Simulation summary

Within DFT (r2SCAN), an O atom (bonded to 2 In and 2 Ga; 3.99 Å from the defect) at an O vacancy (charge 0; the missing O was bonded to 3 Ga; nearest metals Ga at 1.9 Å, Ga at 2.2 Å, Ga at 2.4 Å, Ga at 2.6 Å and Ga at 3.9 Å) in amorphous In-Ga oxide (In:Ga = 1:5) (remark: not checked against measurements; a learned potential made the glass; with the core hole its sign may differ) is found to have an O 1s BE shift (initial state only) vs. mean O BE of the defect-free film of -0.30 eV and an O 1s BE shift (initial state only, same atom, defective minus pristine) of 0.31 eV. An O atom (bonded to 2 In and 2 Zn; 2.71 Å from the defect) at an O vacancy holding two H (charge +2; as one H on metal and a hydroxyl; the missing O was bonded to 3 In and 1 Zn; nearest metals Zn at 1.7 Å, In at 2.0 Å, In at 2.6 Å, In at 3.0 Å and In at 3.6 Å) in amorphous In-Zn oxide (In:Zn = 1:3) was studied in DFT (r2SCAN) (remark: not checked against measurements; a learned potential made the glass; without the cell's charged background, about 0.2 eV higher per unit of positive charge; with the core hole its sign may differ), where its O 1s BE shift (initial state only) vs. mean O BE of the defect-free film equals 0.00 eV and its O 1s BE shift (initial state only, same atom, defective minus pristine) equals 0.29 eV.